First-principles data

According to transition-state theory on optB88-vdW//r²SCAN+rVV10, the reaction MoCp2H2 → MoH(C5H5)2* + H* (MoCp2H2 = bis(cyclopentadienyl)dihydridomolybdenum) at a full inhibitor layer of butanethiol (bound by BuSH → C4H9S* + ½ H2; 5.9 per nm²) on clean (110) facet of Mo (A = 1.54 nm², P = 10 Pa) (remark: not checked against measurements; from a constrained structure, not a true saddle; the final products' energy is unknown; the inhibitors move aside, over an unknown barrier; the top may be a constrained point on the way into the layer; with estimated vibrations) has a common logarithm of the net per-site reaction rate in s⁻¹ at 150 °C, competition from other reactions ignored of -42.8, a common logarithm of the net per-site reaction rate in s⁻¹ at 250 °C, competition from other reactions ignored of -34.9 and a common logarithm of the net per-site reaction rate in s⁻¹ at 350 °C, competition from other reactions ignored of -29.4.
At the LAK on r²SCAN geometries level, an H that isn't a hydroxyl's at an O vacancy holding one H (charge 0; with one electron trapped on metals) in low-density non-crystalline InGaZnO$_{4}$ (mass density 5.24 g/cm³) (remark: not checked against measurements; a learned potential made the glass; such forms are almost never the stable ones; some sites may ionize in a larger cell; some sites aren't minima in HSE06) shows an average isotropic ¹H hyperfine coupling constant over 14 sites of 53 MHz, an isotropic part of the hydrogen-1 hyperfine tensor (lowest of 14 sites) of 4 MHz, an A$_{iso}$(¹H) (maximum of 14 sites) of 147 MHz and a ¹H isotropic HFCC std. dev. (1σ, 14 sites) of 44 MHz.
According to r²SCAN-D4//ωB97X-D3(BJ), the gas-phase dissociation AsH(vinyl) → AsH + C2H3 (remark: not checked against measurements) has a 0 K bond dissociation energy of 2.93 eV.
According to transition-state theory on r²SCAN+rVV10, the reaction Si-CH3 + CH3OH → Si-OCH3 + CH4 of one molecule with one Si-CH3 bond in carbon-doped oxide (SiCOH) with two CH3 for every three Si (amorphous Si$_{27}$C$_{18}$O$_{45}$H$_{54}$ model) (attack on Si bonded to 3 O and 1 C, cleaving one 1.83 Å bond to C that carries 3 H and 1 Si, at 111°, 111° and 111° to that bond, site chosen for low TS energy) (remark: not checked against measurements; the glass is a bond-switching model; may be several orders of magnitude too high; no tunnelling or back reaction) has an intrinsic rate constant at 25 °C with the molecule in place at the bond (log10 of the value in s⁻¹) of -20.7 and a log10 of the reaction rate per bond in s⁻¹ at 25 °C, in equilibrium with the gas at 1 bar of -20.9.